DFT results

## KAm2Br6 (potassium americium bromide) [#162]
r2SCAN+rVV10 results
states at Fermi level with spin-orbit coupling: 1.53 per eV per atom

## TlCuBr2F [#123]
DFT-HSE06 results
calculated band gap: 0.00 eV

## Ba4ZnSi3 (barium zinc silicide) [#25]
DFT-r2SCAN results
wavelength (dip in reflectance): 560 nm
reflectance (dip in reflectance): 38 %

## Cs2SnI6 (cesium tin iodide) [#225]
r2SCAN + spin-orbit coupling results
valence spin splitting: 0.00 meV
valence spin splitting coefficient α: 0.00 eV Å
conduction spin splitting: 0.00 meV
conduction spin splitting coefficient α: 0.00 eV Å

## KSrSbS4 [#11], antimony-121 Mössbauer spectra
r2SCAN+rVV10 results
isomer shift against InSb (Sb): 3.02 mm/s
quadrupole coupling (Sb): 1.23 mm/s
field gradient Vzz (Sb): -2.81 ×10²¹ V/m²
field gradient's asymmetry (Sb): 0.45

## intermetallic TbGa [#63]
DFT-r2SCAN results
interband ε2 (0.5 eV): 28
interband ε2 (0.75 eV): 28
interband ε2 (1 eV): 23
interband ε2 (1.25 eV): 19
interband ε2 (1.5 eV): 17
interband ε2 (2 eV): 15

## MgMnGe2O6 [#15]
r2SCAN+U results
electron density of states mass: 0.37 m_e
effective density of conduction states at 300 K: 5.7e+18 per cm³
distance to the next conduction band of its spin: 2.10 eV
hole mass: 4.4 m_e
hole density of states mass: 7.2 m_e
effective density of valence states at 300 K: 4.9e+20 per cm³

## KNa6Au4 [P-6m2]
DFT-r2SCAN results
interband ε2 (0.5 eV): 50
interband ε2 (0.75 eV): 23
interband ε2 (1 eV): 19
interband ε2 (1.25 eV): 18
interband ε2 (1.5 eV): 9.5
interband ε2 (2 eV): 4.4